Calculated properties

| Crystal | Symmetry | Functional | Remark | Mixing enthalpy with respect to P4/nmm BaMgPb and P4/nmm BaMgGe [meV atom⁻¹] |
|---|---|---|---|---|
| tetragonal Pb3Mg4Ba4Ge | I4mm | rSCAN | doubtful: it includes the strain energy of another functional's geometry | 12.32 |